DFT results

When the (Mg_Hf + F_O) complex in baddeleyite-type HfO2 (charge 0, spin 1/2, on the O site with 3 Hf at a mean 2.08 Å, about C1 symmetry, nucleus: Hf with 7 O at 2.04 to 2.23 Å, 2.23 Å from the atom with the most spin) is calculated with r2SCAN on HSE06 geometries (remark: this charge is never the stable one), the atomic spin population (Voronoi partitioning) is -0.012 electrons.
When a regular silicon–nitrogen bond near the interface of nitrided SiO2 on silicon(001) (1.5 Å into the amorphous SiO2 from interface 1, total charge 0, reaction: Si-N + HCl → Si-Cl + H-N) is calculated with r2SCAN+rVV10 (remark: one path at one site in one model; may include a change elsewhere in the stack; not checked against measurements), the initial-state energy, EIS, with the lone neutral site and HCl in the gas phase as the energy zero is 0.49 eV, the ETS relative to neutral site + HCl(g) is 3.30 eV and the ΔEFS vs. neutral site + HCl(g) is 1.02 eV.
We ran r2SCAN+rVV10//rev-vdW-DF2 on atomic H adsorbed on Si-terminated C54-TiSi2(111) precovered with 17.6 H per nm² (1.36 nm² of surface per periodic cell) (remark: the same calculation in rev-vdW-DF2 missed its lab check on clean surfaces; the surface itself rearranges; the layer has a lower arrangement that the search missed; the search may have missed a lower arrangement of the layer; may include a further rebuilding of the surface) and found that its formation energy with H2(g) as the reference state is -0.28 eV and its ΔE_ads relative to the clean surface (positive = weaker adsorption) is 0.03 eV.
We ran HSE06 (partly with r2SCAN force constants) + T-matrix on Mo_i in diamond cubic Si (neutral charge state) (remark: not checked against measurements; from a small supercell, whose images affect the defect strongly) and found that its lowest resonant phonon-scattering frequency, sharp or broad, from the scattering phase shifts is 6.5 THz.
When the N2O adsorbate on Ir(111) precovered with ethylcyclopentadienyl at an areal density of 1.9 nm⁻² (1.61 nm² of surface per periodic cell) is calculated with rev-vdW-DF2, the net atoms-in-molecules (AIM) charge of the adsorbate is -0.82 e, the Δφ on adsorption is 0.37 eV and the wavenumber of the stiffest harmonic adsorbate mode is 1502 1/cm.
When one impact of a neutral 25 eV Ne atom on siloxane-terminated bare α-quartz SiO2(0001) (incident along the normal, aimed at a point 0.1 Å from the highest Si atom, on a line that passes 1.57 Å from O at the top and 1.51 Å from O 0.1 Å below the top, slab at 0 K, at the moment of the greatest force on the projectile) is calculated with PBEsol on r2SCAN geometries (remark: not checked against measurements; one trajectory, not a mean), the relative potential energy (reference: substrate at rest, projectile far from the surface) is 18.12 eV.
When solid Fe(C5H7O3)3 (C5H7O3 has SMILES COC(=O)C=C(C)[O-]) (molecular crystal, space group P-1, Z = 2 in the primitive cell, hypothetical structure based on the Al analogue) is calculated with rev-vdW-DF2 (remark: this method missed its lab check on differences between like compounds), the ΔE_ZPE (gas minus crystal) is -4.9 kJ/mol.
We ran DFT (r2SCAN) on Si_O in ZnInGaO4 [R3m] (ordered cell, (1 Zn, 3 In) environment of the O site, charge +4, Si off-site relaxation like a vacancy–interstitial pair) and found that its Si off-centering distance d_off is 3.08 Å.
When migration of the C_O–V_O pair in alpha-quartz GeO2 (path: the lowest for long-range travel, charge 0) is calculated with DFT (r2SCAN) (remark: a rival form or path lies close; the supercell may bias an open shell's anisotropy; not checked against measurements), the lowest eigenvalue of the saddle-point elastic dipole tensor relative to the orientation-averaged ground state (positive for lattice expansion) is 0.3 eV, the middle principal value of the elastic dipole difference between the transition state and the orientational average of the ground state, positive for expansion is 1.6 eV and the ΔP_max, largest principal elastic dipole of the transition state after subtracting the orientation-averaged ground-state dipole (positive for dilatation of the crystal) is 8.3 eV.
When a C atom (in a molecule with no bond to the surface; bonded to 3 H and N; one of 4 alike) of intact adsorbed Hf(NEtMe)4 on β-Si3N4(0001) termination carrying 6.0 NH2 + 6.0 NH per nm² (θ = 0.67 nm⁻²) is calculated with r2SCAN+rVV10, the shortest C–H bond is 1.09 Å, the longest C–H bond is 1.10 Å, the interatomic distance between bonded C and N atoms is 1.45 Å and the vertical distance above the highest heavy atom of the adsorbate-free surface is 2.3 Å.
We ran RPBE on r2SCAN geometries on the recoil ejection of SiO from the surface of Si0.5Ge0.5(100)-(2×1) with one H on each dimer atom, then O added at 13.1 per nm² (kick along the outward normal to the entire SiO group with the ligands it shares with neighbours, 3 Si–O and 1 O–Si surface bonds, Si 4.83 Å beneath the top atom, cell area 1.22 nm², 0 K) (remark: not checked against measurements) and found that its ΔE for removal of neutral SiO to infinity (all atoms frozen) is 13.22 eV.
When V solute at the CSL-matched Cu(111)‖Ru(0001) interface (substitution at the most compressed Cu site, one solute atom every 0.72 nm², surface cells coinciding 13:12, rotation angle 16.1°, Ru strained -2.7%/-2.7%) is calculated with DFT (r2SCAN) (remark: not checked against measurements; an idealized interface, with no sites tried inside the Ru), the ΔE_seg (bulk Cu substitutional reference, negative = exothermic segregation) is 0.01 eV.
We ran r2SCAN molecular dynamics on one impact of a neutral 25 eV Xe atom on one-layer-thick 2D MoS2 (incident along the normal, aimed at a point 0.1 Å from the highest Mo atom, on a line that passes 1.77 Å from S at the top and 1.80 Å from S at the top, slab at 0 K) (remark: not checked against measurements; one trajectory, not a mean) and found that its kinetic energy of the reflected xenon atom is 5.20 eV, its final-to-initial energy ratio of scattered Xe is 20.8 %, its θ_out of reflected Xe w.r.t. the surface normal is 5 deg and its lab-frame scattering angle of reflected Xe w.r.t. its incident direction is 175 deg.
We ran DFT (r2SCAN) on Mg at the coincidence interface of Rh(111) with Ta-terminated WC-type TaN(0001) (one solute atom per 1.00 nm², matched at 16:13 surface cells, rotated by 13.9°, TaN strained by 1.5% and 1.5%) (remark: not checked against measurements; an idealized interface, with no sites tried inside the TaN) and found that its segregation energy at the most stable site, relative to a substitutional site in bulk Rh (negative = favorable segregation) is -0.13 eV.
When a Cl atom (bonded to W; Cl-W 2.36 Å) of intact adsorbed WCl5 on clean Si-Co-Si trilayer-terminated CoSi2(111) (θ = 0.91 nm⁻²) is calculated with r2SCAN on r2SCAN+rVV10 geometries (remark: may be in another magnetic state; at best metastable, as a reacted form is lower; a charge-transfer final state, so the main line may lie higher), the Bader charge on Cl in the core-hole state, including the charge of the hole is 0.02 e and the ΔN_Bader of the adsorbate (core-hole state minus ground state, overestimates charge transfer) is 0.90.
We ran rev-vdW-DF2//r2SCAN+rVV10 on the removal of one surface atom as AlF3(g) on F-covered AlN(10-10) at a coverage of 8.6 F atoms/nm², starting from the clean surface (simulation cell with a 0.93 nm² cross-section parallel to the surface) (remark: not checked against measurements; a rebuilt layer, which a real surface needn't reach; an upper bound) and found that its lowest removal energy found among the sites, with any ligands supplied by the surface is 4.96 eV.